Simulation summary

YGe3 in Cmmm was studied in r2SCAN meta-GGA, where its width of the hyperbolic range of photon energy equals 0.00 eV, its chroma C* equals 5, its lightness L* equals 83, its redness a* equals 0.00, its yellowness b* equals 5 and its least plasma energy over polarisations equals 2.54 eV.
Na3PtIn in P-6m2, no. 187 was studied in r2SCAN meta-GGA, where its width of the hyperbolic range of photon energy equals 0.00 eV, its chroma C* equals 12, its lightness L* equals 83, its redness a* equals 7, its yellowness b* equals 10 and its least plasma energy over polarisations equals 4.39 eV.